CuCoSnS4 [Imma] | r2SCAN with spin–orbit coupling (remark: The undoped crystal's own electrons and holes change the coefficient by 10 μV/K or more up to 10¹⁹ per cm³ at 600 K and up to 10²⁰ at 900 K, and the second set's often at heavier doping and lower temperature too. Those values, of which some even have their sign reversed, hang on the gap, and on giving electrons and holes the same relaxation time. r2SCAN usually makes a gap too narrow) | n_i at 300 K: 1.7e+15 cm^-3 | n_i at 600 K: 1.3e+18 cm^-3 | n_i at 900 K: 1.7e+19 cm^-3
orthorhombic Ba₂MgAsP [Cmc2₁, no. 36] | HSE06 with spin–orbit coupling | n_i at 900 K: 1.3e+16 cm^-3
FeSi-type RuGe | HSE06 with spin–orbit coupling | n_i at 300 K: 1.4e+16 cm^-3 | n_i at 600 K: 6e+18 cm^-3 | n_i at 900 K: 5.4e+19 cm^-3
monoclinic CsAg₃Se₂ [C2/m, no. 12] | r2SCAN with spin–orbit coupling (remark: The undoped crystal's own electrons and holes change the coefficient by 10 μV/K or more up to 10¹⁸ per cm³ at 600 K and up to 10¹⁹ at 900 K, and the second set's often at heavier doping and lower temperature too. Those values, of which some even have their sign reversed, hang on the gap, and on giving electrons and holes the same relaxation time. r2SCAN usually makes a gap too narrow. HSE06 gives these bands a gap of 0.94 eV) | n_i at 300 K: 8.1e+14 cm^-3 | n_i at 600 K: 3.1e+17 cm^-3 | n_i at 900 K: 3e+18 cm^-3